{"formula": "shorted capacitor of polar (Pca21) ZrO2 (001) on Ti-ended TiN(111) and under Mo(110)", "case": "8 cation planes thick, rock-salt TiN and bcc Mo strained to fit the film, abrupt single-domain model, polarization counted from cubic fluorite, at the top electrode", "xc": "PBEsol on r2SCAN+rVV10 geometries", "remark": "the same calculation in r2SCAN+rVV10 missed its lab check; a band edge is near the Fermi level in r2SCAN+rVV10, so carriers may spill into the film; electrons in the film probably pin an interface's barrier; includes any change in the interface's bonding", "change in electron barrier height on polarisation reversal (pointing away from the electrode minus towards it) [eV]": -0.17}
{"formula": "(001)-oriented polar orthorhombic Hf₀.₅Zr₀.₅O₂ (space group Pca2_1) between short-circuited titanium-terminated TiN(111) electrodes", "case": "8 cation planes thick, ordered alloy, rock-salt TiN strained to fit the film, abrupt single-domain model, polarization counted from cubic fluorite, with Ru in place of the metal of the electrode's first plane at its top interface, at the top electrode", "xc": "PBEsol with a finer k-mesh on r2SCAN+rVV10 geometries", "remark": "the same calculation in r2SCAN+rVV10 missed its lab check; includes any change in the interface's bonding", "change in electron barrier height on polarisation reversal (pointing away from the electrode minus towards it) [eV]": -1.24}
{"formula": "(0001)-oriented wurtzite Al₀.₆₇Sc₀.₃₃N between shorted (111)-oriented platinum electrodes", "case": "8 cation planes thick, ordered alloy with zigzag chains of the rarer cation, fcc Pt strained to fit the film, single domain, with In in place of all the outermost cations at its top interface, at the bottom electrode", "xc": "spin-polarized r2SCAN+rVV10 on geometries relaxed without spin", "remark": "the same calculation in r2SCAN+rVV10 missed its lab check; a band edge is near the Fermi level in r2SCAN+rVV10, so carriers may spill into the film; an interface reacted; includes any change in the interface's bonding", "change in electron barrier height on polarisation reversal (pointing away from the electrode minus towards it) [eV]": -0.06}
{"formula": "MFM capacitor at V = 0 (film: Pca21 HfO₂ (111), both electrodes: Ru (0001))", "case": "8 cation layers thick, hcp Ru strained to match the film, abrupt interfaces, single domain, polarization relative to cubic fluorite", "xc": "RPBE on r2SCAN+rVV10 geometries", "remark": "the same calculation in r2SCAN+rVV10 missed its lab check; includes any change in the interface's bonding", "change in electron barrier height on polarisation reversal (pointing away from the electrode minus towards it) [eV]": -0.22}
{"formula": "a shorted capacitor of tetragonal (P4mm) PbZr0.5Ti0.5O3 (001) between Cr(001) electrodes", "case": "17 cation planes thick, ending in (Zr,Ti)O2, ordered alloy, bcc Cr strained to fit the film, abrupt single-domain model", "xc": "LDA on r2SCAN+rVV10 geometries", "remark": "the same calculation in r2SCAN+rVV10 missed its lab check; carriers spilled into the film in r2SCAN+rVV10, so barriers and fields reflect a pinned band edge, not the interface; includes any change in the interface's bonding", "change in electron barrier height on polarisation reversal (pointing away from the electrode minus towards it) [eV]": 0.55}
{"formula": "(0001)-oriented wurtzite Al₀.₆₇Sc₀.₃₃N between short-circuited titanium-terminated TiN(111) electrodes", "case": "8 cation planes thick, ordered alloy with zigzag chains of the rarer cation, rock-salt TiN strained to fit the film, abrupt single-domain model, with Al in place of all the outermost cations at its top interface, at the top electrode", "xc": "TASK on r2SCAN+rVV10 geometries", "remark": "the same calculation in r2SCAN+rVV10 missed its lab check; the electrode is strained by up to 5.6%; includes any change in the interface's bonding", "change in electron barrier height on polarisation reversal (pointing away from the electrode minus towards it) [eV]": -1.05}
{"formula": "CoAl(110)/Pca2_1-Hf₀.₅Zr₀.₅O₂(001)/CoAl(110) heterostructure under short-circuit boundary conditions", "case": "film thickness 8 cation planes, chemically ordered alloy, CsCl-structured CoAl strained in-plane to match the film, atomically sharp interfaces, single-domain state, P measured from cubic fluorite", "xc": "RPBE on r2SCAN+rVV10 geometries", "remark": "the same calculation in r2SCAN+rVV10 missed its lab check; the electrode is strained by up to 6.9%; sensitive to spin; includes any change in the interface's bonding", "change in electron barrier height on polarisation reversal (pointing away from the electrode minus towards it) [eV]": -1.12}
{"formula": "MFM capacitor at V = 0 (film: Pca21 Hf₀.₅Zr₀.₅O₂ (001), both electrodes: W (110))", "case": "8 cation planes thick, ordered alloy, bcc W strained to fit the film, single domain, polarization counted from cubic fluorite, with Ga in place of all the outermost cations and 1/2 O removed for each outermost cation at its top interface, at the bottom electrode", "xc": "PBEsol on r2SCAN+rVV10 geometries", "remark": "the same calculation in r2SCAN+rVV10 missed its lab check; an interface reacted; includes any change in the interface's bonding", "change in electron barrier height on polarisation reversal (pointing away from the electrode minus towards it) [eV]": -0.43}